Calculations on an O atom (bonded to 3 Ga; 3.52 Å from the defect) at interstitial H (charge +1; as a hydroxyl; nearest metals Ga at 2.3 Å, Ga at 2.4 Å, Ga at 2.7 Å, Ga at 2.9 Å and Ga at 3.0 Å) in amorphous oxide of Ga and Zn in the atomic ratio 5:1 with HSE06 on r²SCAN geometries (remark: such values missed their lab check; a learned potential made the glass) yield a quadrupole coupling C_Q of ¹⁷O of 4.80 MHz. Calculations on an O atom (bonded to 3 Ga; 3.45 Å from the defect) at interstitial H (charge -1; as H on metal; nearest metals Ga at 1.5 Å, Ga at 2.7 Å, Ga at 2.8 Å, Ga at 2.9 Å and Ga at 3.1 Å) in amorphous oxide of In and Ga in the atomic ratio 1:5 with HSE06 on r²SCAN geometries (remark: such values missed their lab check; a learned potential made the glass; usually not the lowest form at this charge) yield a quadrupole coupling C_Q of ¹⁷O of 5.13 MHz.